Simulation summary

Crystal; Space group; Theory; Remark; Highest zone-center phonon frequency [cm⁻¹]
Au2AgIn; P-6m2; PET-OMat-S (machine-learned potential); without LO-TO splitting; 165